- the gas-phase dissociation TaO(OH)2⁺ → Ta(OH)2 + O⁺: ωB97M-V//ωB97X-D3(BJ) (remark: not checked against measurements; a ground state's spin is unsure) dissociation energy at 0 K 13.64 eV